Computed values

Compound, Case, Theory, Remark, E_ads before reaction (negative = bound) [eV], ΔE_rxn from the separated reactants to the separated products [eV], "Reaction energy at the most stable site found, from separated reactants to separated products [eV]", "E_rxn with the gaseous product still adsorbed, relative to the separated reactants [eV]", E_des (product) [eV]
low-cristobalite SiO2(101) with 4.9 single silanol groups per square nanometre, "reaction O-Ni(acac)* + H2S → O-Ni(SH)* + Hacac (co-reactant's ligand exchange; following O-H* + Ni(acac)2 → O-Ni(acac)* + Hacac; the grafted Ni is bonded to one O and one OH of the surface), 1.63 nm² surface cell", RPBE//r2SCAN+rVV10, not checked against measurements, 0.08, 0.12, 0.04, 0.11, 0.01